PbZnSeTe in R3m
functional: PET-OMAD-S (machine-learned potential)
bulk modulus: 54 GPa

Ta1 Ti1 W2 in #123
functional: EAM (force field)
bulk modulus: 219 GPa